| Compound | Space group | System | Functional | Remark | Result |
|---|---|---|---|---|---|
| PtHfS$_4$ | P2/m | - | PBE+D3(BJ) | - | bulk modulus 42 GPa |
| Bi$_4$Ga$_4$CdPt | C222 | pressure: 4.5 GPa | LDA | - | density of states within about 0.2 eV of the Fermi level 0.451 states/eV per atom |
| ZrHf$_3$Se$_8$ | - | atomically thin sheet, +1.5% uniaxial strain along the shortest lattice vector | HSE03 | - | electron affinity 4.93 eV |
| VZrHfN$_3$ | Imm2 | (001) plane strained biaxially by -1% | PBEsol | - | lattice constant a 3.086 Å; lattice constant b 4.388 Å; lattice constant c 9.388 Å; density 9.476 g/cm³; mean distance to the nearest neighbour 2.162 Å; shortest distance from N to its first shell of neighbours 2.145 Å |
| AlCo | R-3m | in the ferromagnetic phase | PBE | - | density of states within about 0.4 eV of the Fermi level 0.909 states/eV per atom; spin polarisation near the Fermi level -35.07 %; largest spin moment on one atom 0.713 μB |
| Rh$_5$Sc | P6/mmm | - | MACE-MPA-0 (machine-learned potential) | - | lowest optical phonon at the zone centre (negative if imaginary) -78.35 cm⁻¹ |
| SnSi$_9$ | I-4m2 | [001] axis strained uniaxially by +1% | PBEsol | - | lattice constant a 3.907 Å; lattice constant c 28.03 Å; density 2.884 g/cm³; mean distance to the nearest neighbour 2.387 Å; shortest distance from Si to its first shell of neighbours 2.363 Å; longest distance from Si to its first shell of neighbours 2.541 Å |
| CrNbCSi | R3m | - | PBEsol | - | lattice constant a 2.969 Å; lattice constant c 19.16 Å; density 6.300 g/cm³; mean distance to the nearest neighbour 2.163 Å; shortest distance from Nb to its first shell of neighbours 2.167 Å; longest distance from Nb to its first shell of neighbours 2.167 Å |
| TiZrN$_2$ | P4/mmm | +3% strain along [001], no Poisson relaxation | PET-MAD-S 1.6 (machine-learned potential) | - | lowest optical phonon at the zone centre (negative if imaginary) 167.7 cm⁻¹ |
| NaBaZrBiO6 | F-43m | +1% biaxial strain in the (001) plane | vdW-DF-C09 | doubtful | mean electron mass 0.33 m_e |
| AgNaSe | P4/nmm | - | PBE+D3(BJ) | - | volume 20.9 Å³/atom |
| FeCuSeTe | Pmm2 | - | HSE03 | - | net moment 0.00 μB/atom |